First-principles data

Calculations on the band of the antisymmetric N-H stretch of NH2 bonded to Si (2 modes per cell) at the reacting site after the step N-H* + HfCl4 → N-HfCl3* + HCl on silicon (100)-(2×1) surface with one NH2 group and one hydrogen atom per dimer and the groups lined up on one side of the row (cell area 1.2 nm²) with r2SCAN+rVV10 (remark: the product may have lower forms) yield a mean length of the stretching bonds of 1.013 Å and a Cartesian force constant between the bond's two atoms (along the bond) of 41.6 eV/Å².
With r2SCAN+rVV10, we obtain for the band of the antisymmetric Si-Cl stretch of Cl bonded to Si (mixed with the skeletal bend at Si bonded to C, two Cl and O; one mode per cell) at the reacting site after the step O-H* + Si(nPr)Cl3 → O-Si(nPr)Cl2* + HCl on α-cristobalite SiO2(101) with 4.9 single silanols per nm² (1.6 nm² cell) (remark: the product may have lower forms) a mean length of the stretching bonds of 2.052 Å, a Cartesian force constant between the bond's two atoms (along the bond) of 13.8 eV/Å² and a share of the named motion in the band of 76 %.